Simulation summary

orthorhombic perovskite LaMnO3; r2SCAN+U; n(La 5d) per atom summed over filled states: 1.1; DOS-weighted average of E − EF over occupied La 5d states: -4.64 eV; n(La 4f) per atom summed over filled states: 0.2; DOS-weighted average of E − EF over occupied La 4f states: -3.72 eV; n(Mn 3d) per atom summed over filled states: 4.9; DOS-weighted average of E − EF over occupied Mn 3d states: -4.51 eV
C14H10CdN12S2 (C2/c, monoclinic); r2SCAN+rVV10; hole effective mass along [001]: 3.8 m₀; hole effective mass along a*: 43 m₀
RuAsP (Pmn21); r2SCAN; energy spacing of the two uppermost valence bands: 0.00 eV
Cs2NaPbF6 (cesium sodium lead fluoride) (Fm-3m, cubic); r2SCAN; electron effective mass for density of states calculations: 2.4 m₀; Nc at 300 K: 9.4e+19 per cm³; hole mass: 6.7 m₀; DOS effective mass m*_DOS (holes): 6.4 m₀; valence-band effective DOS at 300 K: 4.1e+20 per cm³; energy offset ΔE to the next same-spin valence band: 2.79 eV